DFT results

* Ga DB backed by three N atoms near the GaN(1-100)/SiO<sub>2</sub> interface, 0.7 Å into the GaN from interface 2, total charge 0, reaction: Ga• + H2 → Ga-H + H: LC-ωPBE (remark: one path at one site in one model; a doubtful saddle; no saddle lies above both ends; not checked against measurements) TS energy referenced to the separated reactants, neutral dangling bond and gas-phase H<sub>2</sub> 1.16 eV
* Ga DB backed by three N atoms near the GaN(1-100)/Si<sub>3</sub>N<sub>4</sub> interface, 0.7 Å into the GaN from interface 1, total charge 0, reaction: Ga• + H2 → Ga-H + H: RPBE (remark: one path at one site in one model; a doubtful saddle; no saddle lies above both ends; not checked against measurements) TS energy referenced to the separated reactants, neutral dangling bond and gas-phase H<sub>2</sub> 2.27 eV
* near-interface N dangling bond back-bonded to two Ga and one Al for SiO<sub>2</sub> on polar Al<sub>0.25</sub>Ga<sub>0.75</sub>N faces, 0.8 Å into the Al0.25Ga0.75N from interface 2, the N face, (000-1), of Al0.25Ga0.75N against SiO2, total charge 0, reaction: N• + H2 → N-H + H: RPBE (remark: one path at one site in one model; not checked against measurements) TS energy referenced to the separated reactants, neutral dangling bond and gas-phase H<sub>2</sub> 0.93 eV, final-state energy relative to the isolated neutral dangling bond and gas-phase H<sub>2</sub> 0.32 eV, reaction energy at infinite separation of reactants and products -0.11 eV
* Al3≡N• dangling bond near the Al<sub>2</sub>O<sub>3</sub>/Al<sub>0.25</sub>Ga<sub>0.75</sub>N(0001) interface, 1.1 Å into the Al0.25Ga0.75N from interface 2, the N face, (000-1), of Al0.25Ga0.75N against Al2O3, total charge 0, reaction: N• + H2 → N-H + H: r2SCAN meta-GGA (remark: one path at one site in one model; the H2 is bound to the site; the released atom ends up bonded, not free; a doubtful saddle; no saddle lies above both ends; not checked against measurements) TS energy referenced to the separated reactants, neutral dangling bond and gas-phase H<sub>2</sub> 0.51 eV